{"compound": "Y₅Cu₂Te (yttrium copper telluride)", "space_group": "I4/mcm", "method": "DFT (r2SCAN)", "interstitial electron count per f.u.": 0.23}